First-principles data

theta-Al2Cu (I4/mcm), (101) surface, 7.5 Å film; DFT (PBEsol); mean distance to the nearest neighbour: 2.490 Å; distance between the film's outermost nuclei: 6.203 Å; shortest distance between two atoms: 2.433 Å
hexagonal LiZnSb (P63mc), (10-10) surface, 3.9 Å film; DFT (PBE); mean distance to the nearest neighbour: 2.598 Å; distance between the film's outermost nuclei: 3.577 Å; shortest distance between two atoms: 2.543 Å
orthorhombic Co2NiSi6 (No. 71), (100) surface plane, 7.6 Å slab; DFT (PBE); mean distance to the nearest neighbour: 2.319 Å; distance between the film's outermost nuclei: 5.886 Å; shortest distance between two atoms: 2.289 Å
hexagonal TaNbN2 (No. 187), (11-20) surface plane, 5.9 Å slab; DFT (PBE); mean distance to the nearest neighbour: 2.115 Å; distance between the film's outermost nuclei: 4.240 Å; shortest distance between two atoms: 2.047 Å
cubic NaPtInPb (No. 216), (110) surface plane, 7.3 Å slab; DFT (PBEsol); mean distance to the nearest neighbour: 2.908 Å; distance between the film's outermost nuclei: 6.972 Å; shortest distance between two atoms: 2.755 Å
TiAl (P-6m2), (11-20) surface, 8.5 Å film; DFT (PBEsol); mean distance to the nearest neighbour: 2.709 Å; distance between the film's outermost nuclei: 6.985 Å; shortest distance between two atoms: 2.676 Å
C49 zirconium disilicide, (001) surface plane, 11.0 Å slab; DFT (PBEsol); mean distance to the nearest neighbour: 2.527 Å; distance between the film's outermost nuclei: 9.387 Å; shortest distance between two atoms: 2.372 Å
tetragonal CuSnO2 (No. 99), sheet, 4 ML; rev-vdW-DF2; mean distance to the nearest neighbour: 2.023 Å; height between the outermost atoms: 14.88 Å; mean spacing of the layers: 4.437 Å
Ca2N (R-3m), (11-20) surface, 7.1 Å film; DFT (r2SCAN); mean distance to the nearest neighbour: 2.239 Å; distance between the film's outermost nuclei: 5.404 Å; shortest distance between two atoms: 2.190 Å
trigonal In2AlAs3 (No. 156), (11-20) surface plane, 8.5 Å slab; DFT (PBE); mean distance to the nearest neighbour: 2.558 Å; distance between the film's outermost nuclei: 7.178 Å; shortest distance between two atoms: 2.457 Å
GeSiO4 (P21), (001) surface, 7.1 Å film; DFT (PBE); mean distance to the nearest neighbour: 1.634 Å; distance between the film's outermost nuclei: 6.772 Å; shortest distance between two atoms: 1.625 Å
Ni3S2 (R32), (10-11) surface, 12.2 Å film; DFT (PBE); mean distance to the nearest neighbour: 2.230 Å; distance between the film's outermost nuclei: 10.23 Å; shortest distance between two atoms: 2.198 Å
tetragonal BaCu2As2 (No. 139), (101) surface plane, 11.8 Å slab; DFT (r2SCAN); mean distance to the nearest neighbour: 2.573 Å; distance between the film's outermost nuclei: 10.64 Å; shortest distance between two atoms: 2.298 Å
rhombohedral VSiC2 (No. 160), (11-20) surface plane, 4.6 Å slab; DFT (PBEsol); mean distance to the nearest neighbour: 1.840 Å; distance between the film's outermost nuclei: 3.181 Å; shortest distance between two atoms: 1.804 Å
orthorhombic Pt2GeSi (No. 31), (100) surface plane, 5.4 Å slab; DFT-LDA; mean distance to the nearest neighbour: 2.392 Å; distance between the film's outermost nuclei: 3.745 Å; shortest distance between two atoms: 2.352 Å
trigonal Cd2Be2S3Te (No. 156), (11-20) surface plane, 9.8 Å slab; DFT (PBE); mean distance to the nearest neighbour: 2.287 Å; distance between the film's outermost nuclei: 9.795 Å; shortest distance between two atoms: 2.010 Å
rhombohedral elemental bismuth, (11-20) surface plane, 11.5 Å slab; DFT (PBE); mean distance to the nearest neighbour: 2.999 Å; distance between the film's outermost nuclei: 8.803 Å; shortest distance between two atoms: 2.922 Å
MgCdZn3Se5 (R3m), (11-20) surface, 4.1 Å film; DFT (PBEsol); mean distance to the nearest neighbour: 2.403 Å; distance between the film's outermost nuclei: 2.829 Å; shortest distance between two atoms: 2.365 Å
monoclinic KSbSe2 (No. 13), (001) surface plane, 12.5 Å slab; DFT (PBE); mean distance to the nearest neighbour: 2.756 Å; distance between the film's outermost nuclei: 9.793 Å; shortest distance between two atoms: 2.511 Å
monoclinic Zr2Ti3N5 (No. 12), (001) surface plane, 9.8 Å slab; DFT (PBEsol); mean distance to the nearest neighbour: 2.052 Å; distance between the film's outermost nuclei: 8.708 Å; shortest distance between two atoms: 1.966 Å
B2 MgAu (No. 221), (110) surface plane, 11.5 Å slab; DFT (PBEsol); mean distance to the nearest neighbour: 2.793 Å; distance between the film's outermost nuclei: 9.363 Å; shortest distance between two atoms: 2.749 Å
orthorhombic titanium orthosilicate (No. 65), (010) surface plane, 9.4 Å slab; DFT-LDA; mean distance to the nearest neighbour: 1.804 Å; distance between the film's outermost nuclei: 8.556 Å; shortest distance between two atoms: 1.698 Å
orthorhombic HfTiSi4 (No. 22), (110) surface plane, 8.5 Å slab; DFT (PBEsol); mean distance to the nearest neighbour: 2.535 Å; distance between the film's outermost nuclei: 7.574 Å; shortest distance between two atoms: 2.472 Å
C40 TaSi2 (P6222), (0001) surface, 6.6 Å film; DFT (PBE); mean distance to the nearest neighbour: 2.607 Å; distance between the film's outermost nuclei: 4.549 Å; shortest distance between two atoms: 2.557 Å